Task: estimate the SevenNet-0 (machine-learned potential) result for Co2RhPd12 (C2/m).
Answer: bulk modulus 166 GPa

Task: estimate the DFT (PBEsol) result for a (11-20) slab of Pd2ZrO6 (P-31m) (film thickness 10.2 Å).
Answer: theoretical band gap 0.15 eV